Simulation summary

LAK on r2SCAN geometries predicts that an O atom (bonded to 2 Ga; to 2 Ga and 1 Zn without the defect; 2.57 Å from the defect) at an O vacancy (charge +2; the missing O was bonded to 1 In, 2 Ga and 1 Zn; nearest metals In at 2.4 Å, Ga at 2.5 Å, Zn at 2.5 Å, Ga at 2.7 Å and Ga at 3.3 Å) in low-density non-crystalline InGaZnO4 (mass density 5.53 g/cm³) (remark: such values missed their lab check; a learned potential made the glass; the sign means little, as η is near 1) has a C_Q (e²qQ/h) of ¹⁷O of 4.28 MHz.
r2SCAN with semicore states gives an O atom (bonded to 2 In and 1 Zn at 1.98 to 2.12 Å) in amorphous In-Ga-Zn oxide (In:Ga:Zn = 5:1:3) (defect-free, quenched sample 4) (remark: such values missed their lab check; a learned potential made the glass) a C_Q (e²qQ/h) of ¹⁷O of 5.64 MHz.